intermetallic FeRh5Ga4(203) surface (space group P4/mmm); r²SCAN+rVV10; E_surf 2.39 J/m^2
Y5Si4 (space group Cmce), (100) surface; r²SCAN; E_surf 1.10 J/m^2
A15 Nb3Sn (space group Pm-3n), (221) surface; r²SCAN; E_surf 2.08 J/m^2
intermetallic Mg8Tl(110) surface (space group C2/m); r²SCAN; E_surf 0.65 J/m^2
Ag2CdSiTe3Se(110) surface (space group Cm); r²SCAN; E_surf 0.30 J/m^2
Y4Rh9Si5 (space group R-3m), (0001) surface; r²SCAN; E_surf 1.80 J/m^2
Mg4Te3Se (space group Pmn21), (120) surface; r²SCAN+rVV10; E_surf 0.47 J/m^2
K2CuVSe4 (potassium copper vanadium selenide) (space group Fddd), (001) facet; r²SCAN; E_surf 0.13 J/m^2
CeRh2Au (space group Fm-3m), (331) surface; r²SCAN; E_surf 0.89 J/m^2
Ga6Se7 (gallium selenide) (space group P2_1/m), (102) facet; r²SCAN+rVV10; E_surf 0.32 J/m^2
intermetallic TaSn2(011) surface (space group Fddd); r²SCAN; E_surf 1.15 J/m^2
β-PdBi(111) surface; r²SCAN; E_surf 0.57 J/m^2
Tl7S5 (thallium sulfide) (space group C2/m), (31-1) facet; r²SCAN; E_surf 0.12 J/m^2
MnCd4In8Sn3As16(001) surface (space group I-4m2); r²SCAN+rVV10; E_surf 0.90 J/m^2
intermetallic MnNi9Ga2(100) surface (space group P4/mmm); r²SCAN; E_surf 2.27 J/m^2
intermetallic LaPd2Al2(101) surface (space group P4/nmm); r²SCAN; E_surf 1.35 J/m^2
Sr6In2O (strontium indium oxide) (space group Fm-3m), (311) facet; r²SCAN; E_surf 0.53 J/m^2
NaNbO2 (sodium niobium oxide) (space group P6_3/mmc), (0001) facet; r²SCAN; E_surf 1.16 J/m^2
BaSrLuBiO6(010) surface (space group Pc); r²SCAN+rVV10; E_surf 1.44 J/m^2
NiTiTeO6(100) surface (space group P4_2nm); r²SCAN; E_surf 1.19 J/m^2
intermetallic Co3Ni8(113) surface (space group C2/m); r²SCAN; E_surf 2.20 J/m^2
Zr5N2 (zirconium nitride) (space group C2/c), (21-1) facet; r²SCAN; E_surf 2.05 J/m^2
Cu2GeTeS2(001) surface (space group Cc); r²SCAN (remark: may be polar); E_surf 0.39 J/m^2
Rh4GeSb3(10-1) surface (space group Pm); r²SCAN; E_surf 1.16 J/m^2
ZnGaPbSb3 (zinc gallium lead antimonide) (space group Imm2), (107) facet; r²SCAN+rVV10; E_surf 0.58 J/m^2
CaY2S4 (calcium yttrium sulfide) (space group Pnma), (302) facet; r²SCAN; E_surf 0.69 J/m^2
In5As3Se3(13-3) surface (space group Cm); r²SCAN+rVV10; E_surf 0.69 J/m^2
Hg2ZnTe3 (space group Imm2), (130) surface; r²SCAN+rVV10; E_surf 0.32 J/m^2
LiSiF5(10-1) surface (space group C2/c); r²SCAN+rVV10; E_surf 0.32 J/m^2
SrCa3O4 (strontium calcium oxide) (space group I4/mmm), (100) facet; r²SCAN; E_surf 0.69 J/m^2
Ti5NbC3 (titanium niobium carbide) (space group C2/m), (132) facet; r²SCAN; E_surf 2.02 J/m^2
MgSc2O4 (magnesium scandium oxide) (space group Fd-3m), (100) facet; r²SCAN+U+rVV10 (remark: may be polar); E_surf 2.15 J/m^2